First-principles data

Within PBE, orthorhombic TiVO4(100) (space group Cmmm) (6.4 Å thick layer) is found to have a theoretical band gap of 0.00 eV. N substituting for O (site 3 of 4) in HfSn3O8 (space group Pmmm) (1 in 16) was studied in PBE, where its lattice constant a equals 3.230 Å, its lattice constant b equals 6.866 Å, its lattice constant c equals 6.926 Å, its mean distance from the doped site to its 3 nearest neighbours equals 2.136 Å and its change in volume per atom equals 1.190 %. An atomically thin sheet of tetragonal PbF4 (lead tetrafluoride) (space group I4/mmm) (3-layer slab) was studied in PBE0@PBE (remark: doubtful: the k-points may have missed a band edge, or a crossing of bands), where its theoretical band gap equals 5.02 eV. Within PBE, W at the Ti position (WTi) in anti-CdI2-type dititanium oxide (12.5% W substitution) is found to have a density of states within about 0.4 eV of the Fermi level of 0.533 states/eV per atom. trigonal Ni2In3(0001) (space group P-3m1) (15.8 Å thick layer) was studied in PBEsol, where its mean distance to the nearest neighbour equals 2.620 Å, its distance between the film's outermost nuclei equals 14.26 Å and its shortest distance between two atoms equals 2.604 Å. rhombohedral In2AlGaS6 (space group R3) was studied in HSE06, where its theoretical band gap equals 1.67 eV. The (001) surface of β-TaNO (space group P21/c) (5.2 Å film) was studied in PBE, where its surface energy equals 1.33 J/m2. O at the N position (ON) in rhombohedral Hf2CN (space group R-3m) (substituted fraction x = 1/7) was studied in SevenNet-l3i5 (machine-learned potential), where its substitution energy equals -1.35 eV.